r2SCAN on r2SCAN+rVV10 geometries gives a surface Ir atom (bonded to 9 Ir, and to B of the adsorbate; 0.1 Å above the adsorbate-free surface's top heavy atom) beside reacted BMe3 (split into C2H6B (on Ir) and CH3 (on Ir)) on bare Ir(111) slab (coverage 0.98 × 10¹⁴ cm⁻²) (remark: other products may be lower) an Ir Bader charge (ground state) of -0.19 e and a Bader charge of Ir with the core hole (hole charge included) of -0.34 e. optB88-vdW//rev-vdW-DF2 gives the reaction CpH* → (Cp)* + H* on Si-terminated IrSi(011) (axes b < a < c) (remark: not checked against measurements) an energy change of the surface reaction, each species adsorbed on its own of 0.42 eV. RPBE//rev-vdW-DF2 gives Al(CH<sub>3</sub>)<sub>3</sub>* + TaCl<sub>5</sub>* → Al(CH<sub>3</sub>)<sub>3</sub>Cl* + TaCl<sub>4</sub>* on Al<sub>3</sub>Ta(110) (Al termination) (remark: this method puts whole depositions too far uphill; the program warned about an electronic state) an energy change of the surface reaction, each species adsorbed on its own of -0.80 eV. ωB97M-V//PBE0-D3(BJ) predicts that the gas-phase reaction PbCl → Pb + Cl (remark: spin-orbit coupling is treated only roughly) has a BDE at 298 K of 309.6 kJ/mol, a Gibbs free energy change of the reaction at 298 K and 1 bar of 286 kJ/mol, a Gibbs free energy change of the reaction at 500 K and 1 bar of 270 kJ/mol and a Gibbs free energy change of the reaction at 700 K and 1 bar of 253 kJ/mol. LAK on r2SCAN geometries predicts that a Zn atom (bonded to 4 O; to 5 O without the defect; 3.33 Å from the defect) at an O vacancy (charge +2; the missing O was bonded to 4 Zn; nearest metals Zn at 2.0 Å, Zn at 2.1 Å, Zn at 2.2 Å, Zn at 2.8 Å and Zn at 3.3 Å) in amorphous In-Ga-Zn oxide (In:Ga:Zn = 1:1:4) (remark: such values missed their lab check; a learned potential made the glass) has a ⁶⁷Zn quadrupole coupling constant (C_Q) of 46.5 MHz. GGA-PBEsol predicts that W (#229) (stretched along [211], otherwise unconstrained) (remark: the same calculation in r2SCAN missed its lab check) has a theoretical tensile strength, taken at the first true-stress peak of 31.5 GPa. B3LYP-D4/C-PCM predicts that the second transition state in the aqueous cleavage of the Zr-N bond of ZrF3-NHZr(OH)3 (a cluster model of the oxidised surface of a nitride of Zr) by HCl (3 further explicit waters, etchant at 1 mol/L, its parts already together, a path on which the metal first binds the new group; at this point: Zr-N breaks) has a length of the Zr–N bond to the leaving group of 3.491 angstrom and an absolute value of the imaginary frequency of 66 cm⁻¹. RPBE//rev-vdW-DF2 gives the reaction AlH(iPr-amd)* → AlH* + iPr-amd* on Al-terminated θ-CuAl2(001) (iPr-amd: N,N'-diisopropylacetamidinate) (remark: this method puts whole depositions too far uphill) an energy change of the surface reaction, each species adsorbed on its own of -0.45 eV. r2SCAN+rVV10 gives the reaction C4H12NOSi* + H2O → C4H13NOSi + OH* at a full inhibitor layer of bis(dimethylamino)dimethylsilane (bound by SiMe2(NMe2)2 + H* → SiC4H12N* + C2H7N; 1.4 per nm²) on Cu<sub>2</sub>O(100) model of the Cu native oxide, with 5.6 bridging OH sites per nm² (1.43 nm² supercell) a d(O–Cu) of the new bond in the product of 1.85 angstrom. GGA-PBEsol predicts that Cu_6/α-cristobalite SiO<sub>2</sub>(101), Cl coverage 4.9 per nm² (lowest-energy structure found, unreacted with the surface) (remark: the same calculation in r2SCAN+rVV10 missed its lab check; the program warned about an electronic state) has a detachment energy of one atom to an isolated adatom of 2.93 eV. r2SCAN with a full core hole gives an O atom (neighbours Zn at 2.01 Å (which has 4 O), In at 2.07 Å (4 O), In at 2.20 Å (6 O); 2.69 Å from the defect) at an O vacancy (charge +2; the missing O was bonded to 2 In and 2 Zn; nearest metals Zn at 2.1 Å, In at 2.3 Å, In at 2.5 Å, Zn at 3.0 Å and Zn at 3.1 Å) in amorphous In-Zn-O with In:Zn = 1:1 (1 eV smearing, energy calibration from the experimental ZnO peak position) (remark: such values missed their lab check; a learned potential made the glass) an O K-edge XANES onset energy at σ = 0.25 Mb of 531.13 eV, an intensity-weighted mean energy of the O K-edge absorption (528–548 eV) of 538.06 eV, an O K-edge NEXAFS peak position (1st of 4) of 533.0 eV, a position of the 2nd of 4 oxygen K-edge absorption peaks of 536.6 eV, a photon energy at the 3rd of 4 O K-edge absorption maxima of 537.9 eV and a position of the 4th of 4 absorption peaks at the O K edge of 543.1 eV. DD-RSH-CAM predicts that interstitial C in hexagonal La2O3 (P-3m1) (remark: a lower state may be missing; this method missed its lab check) has a highest stable charge state of 4 e and a lowest charge state that is stable of -2 e. ωB97X-D3(BJ) predicts that gaseous LuOF (name: fluorooxolutetium) has an E<sub>ZPE</sub> of 0.098 eV. LAK ΔSCF on r2SCAN geometries predicts that a hydroxyl's O at interstitial H (charge +1) in amorphous 2:1:2 indium-gallium-zinc oxide (remark: a learned potential made the glass; some sites aren't minima in HSE06; some sites include a lasting rearrangement of the glass) has a 1-standard-deviation spread of the O 1s XPS chemical shift over 14 sites of 0.44 eV. RPBE predicts that a 6-atom Au cluster on Al(111) (unreacted with the surface) (remark: the same calculation in r2SCAN+rVV10 missed its lab check; a larger cell may hold a lower, longer shape) has an energy of the heaped or upright form less the flat-lying form of 0.39 eV. scalar-relativistic r2SCAN gives an isolated Os⁰–Bi⁰ atom pair (lowest electronic state found, interaction energy divided by the bare nuclear Coulomb repulsion) (remark: not checked against measurements) a V(r)/[Z₁Z₂e²/(4πε₀r)] at a separation of 1 Å of 0.00415 and a V(r)/[Z₁Z₂e²/(4πε₀r)] at a separation of 1.1 Å of 0.00293. DD-r2SCAN predicts that a substitutional Cu atom in cubic diamond (C) (M<sub>tot</sub> = 2 μ_B at q = -1, M<sub>tot</sub> = 1 μ_B at q = -2) (remark: such values missed their lab check) has a photoluminescence linewidth at 0 K for recombination of a conduction-band electron with the defect in charge state -1 of 0.20 eV and a PL FWHM (0 K, hole capture, initial charge -2) of 0.20 eV. scalar-relativistic r2SCAN predicts that an isolated Ti⁰–Nb⁰ atom pair (lowest-energy state found, separate α and β spatial orbitals) has a S² expectation value at an internuclear distance of 0.6 Å of 0.75, a S² expectation value at an internuclear distance of 0.7 Å of 0.75, a S² expectation value at an internuclear distance of 0.8 Å of 0.76, a S² expectation value at an internuclear distance of 0.9 Å of 0.76, a S² expectation value at an internuclear distance of 1 Å of 0.75 and a S² expectation value at an internuclear distance of 1.1 Å of 0.75. PBEsol ΔSCF on r2SCAN+rVV10 geometries gives a Cl atom (bonded to Si of the surface) of the adsorbed product of the step HfCl4 → HfCl3* + Cl* on bare Si(100), with buckled dimers (p(2×2)) (coverage 0.85 per nm²) (remark: not checked against measurements; the product may have lower forms) a ΔBE(Cl 2p3/2) vs. Cl bonded to Hf in HfCl<sub>4</sub>(g) of -2.19 eV. rev-vdW-DF2 gives RhSi(111) (#62) (outer planes as cut: Rh/Si/Rh/Si at depths of 0.0/0.8/1.0/1.1 Å, axes: 5.6 × 3.1 × 6.4 Å) (remark: not checked against measurements) a surface energy γ of 2.03 J/m^2. HSE06 (partly with r2SCAN force constants) + T-matrix and Boltzmann transport predicts that Li replacing Mg in MgO (#225) (defect charge -1, carrier-phonon scattering not included) (remark: the same calculation in r2SCAN missed its lab check on dopants that give free carriers; the defect's scattering is probably a little low) has a 300 K lattice thermal conductivity at a defect density of 1E17 cm-3 of 54.9 W/(m K), a κ<sub>L</sub> at 300 K with 1 × 10¹⁸ defects/cm³ of 54.8 W/(m K), a phonon thermal conductivity at 300 K and a defect density of 1 × 10¹⁹ cm⁻³ of 54.3 W/(m K), a 300 K lattice thermal conductivity at a defect density of 1E20 cm-3 of 50.2 W/(m K) and a lattice thermal conductivity κ<sub>L</sub> (300 K, 1e21 defects/cm³) of 34.8 W/(m K). LAK on r2SCAN geometries predicts that an O atom (bonded to 1 In, 1 Ga and 2 Zn; 2.61 Å from the defect) at interstitial H (charge -1; as a hydroxyl; nearest metals Zn at 2.5 Å, Ga at 2.6 Å, Zn at 2.6 Å, Zn at 2.6 Å and In at 2.7 Å) in amorphous 3:1:2 indium-gallium-zinc oxide (remark: such values missed their lab check; a learned potential made the glass; it may ionize in a larger cell; metals trap two of the electrons, and in HSE06 such forms are almost never as stable as charge +1; includes a lasting rearrangement of the glass) has a ¹⁷O quadrupole coupling constant (C_Q) of 2.57 MHz. HSE06 on r2SCAN+rVV10 geometries predicts that rock salt ZnO with Mg on 41.7% of the cation sites (stress-free, one quasi-random Zn28Mg20O48 cell) (remark: not checked against measurements) has a VBO vs. wurtzite phase, anion-site alignment of 0.46 eV and an E<sub>CBM</sub> − E<sub>CBM</sub>(wurtzite), aligned at the anions of 0.70 eV. r2SCAN+rVV10 predicts that the reaction N-H* + Ru(tmm)(CO)3 → N-Ru(CO)3(tmm·H)* (Ru(tmm)(CO)3 = tricarbonyl(trimethylenemethane)ruthenium) on amorphous Si<sub>3</sub>N<sub>4</sub> surface with 4.3 F atoms and 4.3 NH groups per nm² (1.16 nm² supercell) (remark: this method missed its lab check on barriers; its edge-sharing tetrahedra may be unusually reactive; one patch of a glass that a learned potential made; the saddle may be that of another motion; the slab has a lower form) has an energy barrier with respect to the adsorbed state of 1.45 eV and a saddle-point energy relative to the isolated reactants of 0.77 eV.